detailed balance with unit sticking on optB88-vdW//rev-vdW-DF2 run on Al-terminated RuAl(100) slab carrying adsorbed Al(N(CH3)2)Cl2 (remark: the same calculation in rev-vdW-DF2 missed its lab check on binding energies) finished: log10 k_des (s⁻¹) at 200 °C = -12.0, log10 k_des (s⁻¹) at 300 °C = -6.7, log10 k_des (s⁻¹) at 400 °C = -2.9
detailed balance with unit sticking on RPBE//rev-vdW-DF2 run on AlF(N(CH3)2)2 adsorbed on the mixed Al–Ir termination of IrAl(110) (remark: the same calculation in rev-vdW-DF2 missed its lab check on binding energies) finished: log10 k_des (s⁻¹) at 200 °C = 5.6, log10 k_des (s⁻¹) at 300 °C = 8.1, log10 k_des (s⁻¹) at 400 °C = 9.7